| Formula | Space group | Method | Result |
|---|---|---|---|
| monoclinic MoGeAs | C2/m | r2SCAN | 4s orbital population per As atom (occupied states) 1.6; As 4s-band center vs. EF (occupied states) -11.19 eV; 4p orbital population per As atom (occupied states) 3.3; As 4p-band center vs. EF (occupied states) -3.67 eV |
| trigonal Zn₄MgTe₅ | P3m1 | r2SCAN+rVV10 | 3d orbital population per Zn atom (occupied states) 10; occupied Zn 3d band center relative to the valence band maximum -6.87 eV; 5s orbital population per Te atom (occupied states) 1.9; occupied Te 5s band center relative to the valence band maximum -11.03 eV; 5p orbital population per Te atom (occupied states) 5.1; occupied Te 5p band center relative to the valence band maximum -2.32 eV |
| monoclinic LaSeO₄Cl | C2/m | r2SCAN | 5d orbital population per La atom (occupied states) 1.1; occupied La 5d band center relative to the valence band maximum -3.21 eV; 4f orbital population per La atom (occupied states) 0.2; occupied La 4f band center relative to the valence band maximum -2.10 eV; 4p orbital population per Se atom (occupied states) 1.4; occupied Se 4p band center relative to the valence band maximum -6.18 eV |
| adamite (Zn₂AsO₅H) | - | r2SCAN | 4p orbital population per As atom (occupied states) 1.2; occupied As 4p band center relative to the valence band maximum -5.18 eV; 2p orbital population per O atom (occupied states) 5.1; occupied O 2p band center relative to the valence band maximum -3.17 eV |
| orthorhombic RhNb₁₄Ta | Cmmm | r2SCAN | 5d orbital population per Ta atom (occupied states) 4.0; Ta 5d-band center vs. EF (occupied states) -1.71 eV; 4d orbital population per Nb atom (occupied states) 4.2; Nb 4d-band center vs. EF (occupied states) -1.73 eV; 4d orbital population per Rh atom (occupied states) 8.1; Rh 4d-band center vs. EF (occupied states) -3.13 eV |
| hexagonal Au₅La | P6/mmm | r2SCAN | 5d orbital population per La atom (occupied states) 2.1; La 5d-band center vs. EF (occupied states) -3.27 eV; 4f orbital population per La atom (occupied states) 0.2; La 4f-band center vs. EF (occupied states) -2.81 eV; 5d orbital population per Au atom (occupied states) 9.7; Au 5d-band center vs. EF (occupied states) -4.77 eV |
| orthorhombic Sr₂Ga₂F₁₀·H₂O | Cmce | r2SCAN | 4s orbital population per Ga atom (occupied states) 0.4; occupied Ga 4s band center relative to the valence band maximum -5.12 eV; 4p orbital population per Ga atom (occupied states) 0.6; occupied Ga 4p band center relative to the valence band maximum -3.04 eV; 2p orbital population per O atom (occupied states) 5.0; occupied O 2p band center relative to the valence band maximum -2.93 eV |
| Sc4AuPSe2 | P2/m | r2SCAN | 4p orbital population per Se atom (occupied states) 4.8; Se 4p-band center vs. EF (occupied states) -4.65 eV |
| orthorhombic V₃Nb₃B₄ | Amm2 | r2SCAN | 4d orbital population per Nb atom (occupied states) 4.2; Nb 4d-band center vs. EF (occupied states) -2.71 eV; 3d orbital population per V atom (occupied states) 3.8; V 3d-band center vs. EF (occupied states) -1.70 eV; 2p orbital population per B atom (occupied states) 2.6; B 2p-band center vs. EF (occupied states) -3.38 eV |
| monoclinic AuAg₂Ba₆I₃ | C2/m | r2SCAN+rVV10 | 5p orbital population per Ba atom (occupied states) 6.0; Ba 5p-band center vs. EF (occupied states) -14.68 eV; 4d orbital population per Ag atom (occupied states) 9.9; Ag 4d-band center vs. EF (occupied states) -5.24 eV; 5d orbital population per Au atom (occupied states) 9.8; Au 5d-band center vs. EF (occupied states) -4.88 eV |
| Dion–Jacobson layered perovskite Nb₄Ca₂NaRbO₁₃ | - | r2SCAN | 4p orbital population per Rb atom (occupied states) 6.0; occupied Rb 4p band center relative to the valence band maximum -9.26 eV; 4d orbital population per Nb atom (occupied states) 2.5; occupied Nb 4d band center relative to the valence band maximum -3.84 eV; 2p orbital population per O atom (occupied states) 5.0; occupied O 2p band center relative to the valence band maximum -2.36 eV |
| cubic MnEuKH₆ | F4̄3m | r2SCAN | 3p orbital population per K atom (occupied states) 6.0; occupied K 3p band center relative to the valence band maximum -14.18 eV; 5d orbital population per Eu atom (occupied states) 1.3; occupied Eu 5d band center relative to the valence band maximum -4.08 eV; 4f orbital population per Eu atom (occupied states) 6.9; occupied Eu 4f band center relative to the valence band maximum -0.11 eV |
| tetragonal CuPt₃Ca₂Ge₄ | P4̄m2 | r2SCAN | 4p orbital population per Ge atom (occupied states) 3.1; Ge 4p-band center vs. EF (occupied states) -3.69 eV |
| Pt3CuAl | Cmcm | r2SCAN | 5d orbital population per Pt atom (occupied states) 9.1; Pt 5d-band center vs. EF (occupied states) -3.48 eV; 3d orbital population per Cu atom (occupied states) 9.7; Cu 3d-band center vs. EF (occupied states) -2.66 eV; 3p orbital population per Al atom (occupied states) 2.2; Al 3p-band center vs. EF (occupied states) -4.83 eV |
| tetragonal Ga₂LaGe | P4/mmm | r2SCAN | 5d orbital population per La atom (occupied states) 2.5; La 5d-band center vs. EF (occupied states) -2.76 eV; 4f orbital population per La atom (occupied states) 0.2; La 4f-band center vs. EF (occupied states) -1.42 eV; 4s orbital population per Ga atom (occupied states) 1.2; Ga 4s-band center vs. EF (occupied states) -5.62 eV |
| monoclinic Zn₃Au₉Ba | C2/m | r2SCAN | 5p orbital population per Ba atom (occupied states) 6.0; Ba 5p-band center vs. EF (occupied states) -13.37 eV; 5d orbital population per Au atom (occupied states) 9.8; Au 5d-band center vs. EF (occupied states) -4.53 eV; 3d orbital population per Zn atom (occupied states) 10; Zn 3d-band center vs. EF (occupied states) -7.76 eV |
| TlMnTeO6 | P312 | r2SCAN | 6s orbital population per Tl atom (occupied states) 1.3; Tl 6s-band center vs. EF (occupied states) -4.19 eV; 6p orbital population per Tl atom (occupied states) 0.6; Tl 6p-band center vs. EF (occupied states) -4.88 eV; 3d orbital population per Mn atom (occupied states) 4.8; Mn 3d-band center vs. EF (occupied states) -4.44 eV |
| cubic GaIrSc₂ | Fm3̄m | r2SCAN | 4p orbital population per Ga atom (occupied states) 2.6; Ga 4p-band center vs. EF (occupied states) -2.83 eV |
| Ba2Ag2In | C2/m | r2SCAN | 5p orbital population per In atom (occupied states) 2.8; In 5p-band center vs. EF (occupied states) -1.80 eV |
| rhombohedral AuV₂C | R3̄m | r2SCAN | 3d orbital population per V atom (occupied states) 3.9; V 3d-band center vs. EF (occupied states) -2.56 eV; 5d orbital population per Au atom (occupied states) 9.6; Au 5d-band center vs. EF (occupied states) -4.85 eV; 2p orbital population per C atom (occupied states) 3.3; C 2p-band center vs. EF (occupied states) -4.63 eV |
| monoclinic Ga₂CuBa₂ | C2/m | r2SCAN | 5p orbital population per Ba atom (occupied states) 5.9; Ba 5p-band center vs. EF (occupied states) -13.92 eV; 3d orbital population per Cu atom (occupied states) 9.8; Cu 3d-band center vs. EF (occupied states) -2.72 eV; 4s orbital population per Ga atom (occupied states) 1.5; Ga 4s-band center vs. EF (occupied states) -5.92 eV |
| Rh3Cu5 | Cmmm | r2SCAN | 4d orbital population per Rh atom (occupied states) 8.4; Rh 4d-band center vs. EF (occupied states) -2.58 eV; 3d orbital population per Cu atom (occupied states) 9.7; Cu 3d-band center vs. EF (occupied states) -2.75 eV |
| ZrTa2Ga | Cmcm | r2SCAN | 4d orbital population per Zr atom (occupied states) 3.0; Zr 4d-band center vs. EF (occupied states) -1.49 eV; 5d orbital population per Ta atom (occupied states) 4.0; Ta 5d-band center vs. EF (occupied states) -1.88 eV; 4s orbital population per Ga atom (occupied states) 1.1; Ga 4s-band center vs. EF (occupied states) -6.61 eV |
| rhombohedral In₂MgLa₄ | R3̄m | r2SCAN | 5p orbital population per In atom (occupied states) 2.4; In 5p-band center vs. EF (occupied states) -1.34 eV |
| Mn23B6 | Fm-3m | r2SCAN | 3d orbital population per Mn atom (occupied states) 5.7; Mn 3d-band center vs. EF (occupied states) -2.83 eV; 2p orbital population per B atom (occupied states) 2.9; B 2p-band center vs. EF (occupied states) -3.93 eV |
| tetragonal Rh₃MgSr₂As₄ | P4̄m2 | r2SCAN | 4d orbital population per Rh atom (occupied states) 8.5; Rh 4d-band center vs. EF (occupied states) -2.49 eV; 4s orbital population per As atom (occupied states) 1.7; As 4s-band center vs. EF (occupied states) -11.44 eV; 4p orbital population per As atom (occupied states) 3.9; As 4p-band center vs. EF (occupied states) -3.57 eV |
| triclinic Cr₂Mg₂O₇ | P1̄ | r2SCAN+U | 3d orbital population per Cr atom (occupied states) 3.9; occupied Cr 3d band center relative to the valence band maximum -4.75 eV; 2p orbital population per O atom (occupied states) 4.9; occupied O 2p band center relative to the valence band maximum -3.97 eV |
| tetragonal CoNd₂BaS₅ | I4/mcm | r2SCAN | 5p orbital population per Ba atom (occupied states) 6.0; occupied Ba 5p band center relative to the valence band maximum -12.60 eV; 5d orbital population per Nd atom (occupied states) 1.9; 3d orbital population per Co atom (occupied states) 7.4; occupied Co 3d band center relative to the valence band maximum -2.44 eV; 3p orbital population per S atom (occupied states) 4.9 |
| hexagonal Ir₃MgB | P6̄2m | r2SCAN | 5d orbital population per Ir atom (occupied states) 8.0; Ir 5d-band center vs. EF (occupied states) -3.47 eV; 2p orbital population per B atom (occupied states) 2.7; B 2p-band center vs. EF (occupied states) -5.29 eV |
| orthorhombic C₃H₁₀Mn₂N₂Se₂ | Cmc2₁ | r2SCAN+rVV10 | 2p orbital population per C atom (occupied states) 2.9; occupied C 2p band center relative to the valence band maximum -6.30 eV; 4p orbital population per Se atom (occupied states) 5.1; occupied Se 4p band center relative to the valence band maximum -1.92 eV |
| tetragonal Fr₃NaO₈ | I4̄2m | r2SCAN | 2p orbital population per O atom (occupied states) 4.3; occupied O 2p band center relative to the valence band maximum -4.29 eV |
| monoclinic C₂H₈Br₂N₄S₂Se | P2₁/c | r2SCAN+rVV10 | 2p orbital population per C atom (occupied states) 1.9; occupied C 2p band center relative to the valence band maximum -6.42 eV; 1s orbital population per H atom (occupied states) 0.5; occupied H 1s band center relative to the valence band maximum -8.03 eV; 2p orbital population per N atom (occupied states) 4.0; occupied N 2p band center relative to the valence band maximum -6.04 eV |